Within GGA-PBEsol, rhombohedral gadolinium scandium oxide (GdScO₂) (space group R3̄m, rhombohedral) (at 4 GPa) (remark: without LO-TO splitting) is found to have a highest-frequency Γ mode without LO–TO splitting of 641 1/cm.
tetragonal intermetallic Ta₂MnFeRu₄ (space group I4/mmm, tetragonal) was studied in GAM, where its volume per atom equals 14.9 Å³/atom.
Within CAM-B3LYP, tetragonal B₂AsBi (space group P4̄m2, tetragonal) is found to have a calculated band gap of 3.53 eV.
orthorhombic SrSnSSe (space group Pmm2, orthorhombic) was studied in HSE, where its calculated minimum vertical band gap equals 0.666 eV.
Within r²SCAN, CsInC2S6 (space group R-3) is found to have a crystallographic density Dx of 2.868 g/cm^3, a mean nearest-neighbour (NN) spacing of 1.988 Å, a cell parameter a of 5.962 Å, a unit-cell edge length c of 26.19 Å and a ⟨dNN⟩ (In site, 6-fold coordination) of 2.671 Å.
rhombohedral Pb₄GeSe₃Te₂ (space group R3m, rhombohedral) was studied in r²SCAN, where its volume per atom equals 30.0 Å³/atom.
AlB2-type zirconium diboride (+1% biaxial strain in the (10-10) plane) was studied in vdW-DF-cx (remark: without LO-TO splitting), where its highest-frequency Γ mode without LO–TO splitting equals 782 1/cm.
orthorhombic cobalt bismuth sulfide (CoBiS) (space group Pmn2₁, orthorhombic) (+2.25% biaxial strain in the (010) plane) was studied in GGA-PBEsol (remark: without LO-TO splitting), where its highest-frequency Γ mode without LO–TO splitting equals 321 1/cm.
cubic SrTeF₆ (space group Fm3̄m, cubic) was studied in SevenNet-0 (machine-learned potential), where its lowest optical phonon frequency at Γ (imaginary shown as negative) equals -97.45 1/cm.
Within r²SCAN, monoclinic potassium rubidium aluminum selenide (KRbAl₂Se₄) (space group Pm, monoclinic) is found to have a heat of formation of -1.31 eV atom⁻¹.
Within HSE, orthorhombic Sc₂O₃ (scandium oxide) (space group Pbcn, orthorhombic) (on the lattice of In2O3) is found to have a calculated minimum vertical band gap of 5.317 eV. Experimentally, unstrained Sc2O3 (Ia-3) has a band gap of 5.9 eV (single crystal).
Nb5Pt (space group Cmmm) was studied in HSE, where its volume per atom equals 17.2 Å³/atom.
Within GGA-PBEsol, trigonal Sn₅Ge₄Si₃ (space group P3m1, trigonal) is found to have a VRH shear modulus G of 29.06 GPa, an aggregate Young's modulus Y (VRH) of 74.49 GPa, a C11 of 94.02 GPa, a C12 of 41.02 GPa, a C13 of 30.49 GPa and a C33 of 120.1 GPa.
VNb5N3 (space group Cm) was studied in HSE, where its heat of formation equals -1.03 eV atom⁻¹.
Within BEEF-vdW, CsBa2O6At (space group R-3) is found to have a volume per atom of 20.7 Å³/atom.
Within GGA-PBEsol, Al2PAs (space group P-4m2) (at 8 GPa) (remark: doubtful) is found to have an average high-frequency dielectric constant of 8.755 and a mean long-wavelength refractive index of 2.959.